Calculated properties

compound & system & method & remark & adsorption energy with surface reaction, referenced to the gas-phase molecule (exothermic negative) [eV] \\
\hline
hexafluorobutadiene adsorbed on hydroxylated monoclinic HfO2(001), with 7.6 bridging OH per nm² & coverage 0.95 per nm², reacted: C4HF6 (with H from the surface, on Hf and O) & RPBE-D3//r2SCAN+rVV10 & not checked against measurements; other products may be lower & -0.97 \\
H2O2 adsorbed on bare rutile SnO2(110) & coverage 0.78 per nm², reacted: split into O2H (on Sn) and H (on O), 1 O-H bond opened & r2SCAN+rVV10 & depends on the slab's thickness; other products may be lower & -2.24 \\
HCOOH adsorption on GaN(0001) covered by NH2 on 0.75 and NH3 on 0.25 of the top Ga atoms & coverage 0.95 per nm², reacted: split into CHO2 (unbound) and H (on N), 1 O-H bond opened & ωB97M-V//r2SCAN+rVV10 & not checked against measurements; the slab has an unscreened polarization field; other products may be lower & -0.74 \\
acetic acid adsorbed on fluorinated wurtzite ZnO(0001), with 5.6 bridging F per nm² & coverage 0.92 per nm², reacted: split into C2H3O2 (on Zn) and H (on F), 1 O-H bond opened & HSE06-D3//r2SCAN+rVV10 & not checked against measurements; the slab has an unscreened polarization field; other products may be lower & -1.82 \\
C2H4/Ge(100)-(2×1) with OH and H on opposite ends of each dimer and every OH on the same side of the row & coverage 0.78 per nm², reacted: 2 of its C on 1 Ge, inserted into a surface bond, and in the surface 1 Ge-Ge bond opened & r2SCAN+rVV10 & not checked against measurements; other products may be lower & -1.01 \\
atomic N adsorbed on β-Si3N4(0001) with 6.0 Si-H and 6.0 NH per nm² & coverage 0.67 per nm², reacted: NH (with H from the surface, on Si) & HSE06-D3//r2SCAN+rVV10 & not checked against measurements; other products may be lower & -3.93 \\
acetone adsorbed on Si(111), with one H on each top Si atom & coverage 0.87 per nm², reacted: C3H7O (with H from the surface, on Si) & r2SCAN+rVV10 & not checked against measurements; other products may be lower & -1.67 \\
Zr(NMe2)4 adsorbed on bare TiN(111), ending in Ti & coverage 0.68 per nm², reacted: split into ZrC8H22N4 (on Ti) and 2 × H (on Ti), 2 C-H bonds opened & rev-vdW-DF2 & the same calculation in r2SCAN+rVV10 missed its lab check; other products may be lower & -7.90 \\
SiMe3(NMe2) adsorbed on GaAs(100)-(2×2), ending in As dimers with one H each & coverage 0.78 per nm², reacted: SiC5H16N (with H from the surface, unbound) & ωB97M-V//r2SCAN+rVV10 & not checked against measurements; other products may be lower & -0.75 \\
SiMe3Cl adsorbed on bare anatase TiO2(001) & coverage 0.78 per nm², reacted: split into SiC3H9 (on O) and Cl (on Ti), 1 Si-Cl bond opened & HSE06-D3//r2SCAN+rVV10 & not checked against measurements; the real surface's reconstruction is left out; the surface is metastable, as it has a lower form; other products may be lower & -2.65 \\
adsorbed Br2 on a bare monoclinic ZrO2 (-111) surface & coverage 0.75 per nm², reacted: split into Br (on Zr) and Br (on O and Zr), 1 Br-Br bond opened & ωB97M-V//r2SCAN+rVV10 & not checked against measurements; other products may be lower & -1.17 \\
HfCp(NMe2)3 adsorbed on hydroxylated β-Ga2O3(010), with 5.8 terminal OH and 5.8 bridging OH per nm² & coverage 0.73 per nm², reacted: HfC11H25N3 (with H2 from the surface, on O) & rev-vdW-DF2//r2SCAN+rVV10 & not checked against measurements; other products may be lower & -2.21 \\